Calculated properties

crystal	space group	functional	result
Zr₃Te₂S₂Br₄	P2/m	HSE06 with spin-orbit coupling	HSE06+SOC band gap 0.38 eV; HSE06 spin-splitting energy ΔE at the VBM 0.000 meV; αR (VBM, HSE06) 0.00 eV Å; HSE06 spin-splitting energy ΔE at the CBM 0.000 meV; αR (CBM, HSE06) 0.00 eV Å; valley splitting energy at the top of the valence band with the HSE06 hybrid functional 0.000 meV
lutetium oxyhydroxide (LuO(OH))	P2₁/m	r²SCAN+D4	formation energy from the elements -2.88 eV atom⁻¹
LiSbSe2	R-3m	HSE06 hybrid DFT	computed Eg (direct) 1.06 eV
ZnFe₂CrO₆	R3	r²SCAN+U	computed E_gap 0.62 eV